At the LDA level, ordered CdTe$_{0.25}$S$_{0.75}$ [P$\bar{4}$3m] shows a mixing energy relative to CdTe and CdS in the F$\bar{4}$3m structure of 30.48 meV per atom.